First-principles data

At the HSE06 level, GeIr7NiSn3 (Cm, No. 8) (remark: doubtful: it includes the strain energy of another functional's geometry) shows a ΔH_mix relative to Ir7NiGe4 (C2/m) and Ir7NiSn4 (C2/m) of 17.91 meV per atom.